Within PBEsol, FeCoPt4Ni4 (P4mm) is found to have a calculated band gap of 0.00 eV. Within r2SCAN, the neutral Ga vacancy (site 2 of 4) in ordered In0.2Ga0.8As0.2Sb0.8 (Cm) (30 atoms per supercell, pure elements as reference) (remark: doubtful) is found to have a defect formation energy of 2.35 eV. The neutral O vacancy (next to 1 Ti and 1 Zr) in Pb3Zr2TiO9 (P3m1) (30-site supercell) was studied in SCAN0, where its calculated ε(lowest unoccupied) − ε(highest occupied) equals 2.048 eV. the (110) MgTaNi2 surface (P4/mmm) (6.5 Å thick film) was studied in r2SCAN+rVV10, where its density of states N(E) averaged over approximately EF ± 0.2 eV equals 0.633 states/eV per atom. Within SOGGA, the (10-10) Ru2CoAl3 surface (P-3m1) (10.8 Å thick film) is found to have a work function φ of 4.51 eV. Within OFR2, Al substituting for Ge (site 2 of 3) in LaPtGe3 (P2/m) (16.7% Al doping) (remark: doubtful: the cell isn't fully relaxed) is found to have a density of states N(E) averaged over approximately EF ± 0.4 eV of 0.383 states/eV per atom. the (010) Ba3Pd2Cu2 surface (C2/m) (6.6 Å thick film) was studied in r2SCAN, where its density of states N(E) averaged over approximately EF ± 0.2 eV equals 0.630 states/eV per atom. Within r2SCAN, a neutral Si vacancy in Sr2IrCoSi2 (P-4m2) (24-atom cell, from the pure elements) is found to have a defect formation energy of 3.42 eV. Within r2SCAN, Sc3Se (Cmcm) is found to have a density of states N(E) averaged over approximately EF ± 0.2 eV of 0.973 states/eV per atom. Within PBEsol, La2SbTe3 (P4/nmm) is found to have an elastic modulus C33 of 96.44 GPa, an elastic modulus C44 of 28.11 GPa, a Poisson's ratio (Voigt–Reuss–Hill average) of 0.271, a longitudinal wave velocity of the polycrystalline aggregate of 3.827 km s⁻¹, a transverse acoustic velocity vT in polycrystalline form of 2.145 km s⁻¹ and a Debye temperature derived from elastic moduli of 227.9 K. Within LDA, Y2Ge2O7 (P43212) (remark: doubtful: it includes the strain energy of another functional's geometry) is found to have an enthalpy of formation of -2.95 eV atom⁻¹. Cd substituting for Pd (site 1 of 3) in Pd2Au3Cu (C2/m) (1 in every 12 substituted) was studied in vdW-DF3-opt2 (remark: doubtful: it includes the strain energy of another functional's geometry), where its substitution energy E_sub equals -0.65 eV. Si substituting for As (site 2 of 2) in monoclinic As2Se3 (1 in every 16 substituted) was studied in rVV10, where its calculated ε(lowest unoccupied) − ε(highest occupied) equals 0.000 eV. Within r2SCAN, LaTiAlGe2 (I-4m2) is found to have an enthalpy of formation of -0.68 eV atom⁻¹. Within HSE06, SrMg2O3 (Immm) is found to have an enthalpy of formation of -2.72 eV atom⁻¹. The (110) surface of vacancy-ordered double perovskite Rb2PdBr6 (Fm-3m) (14.6 Å film) was studied in HSE06, where its calculated minimum vertical band gap equals 1.701 eV.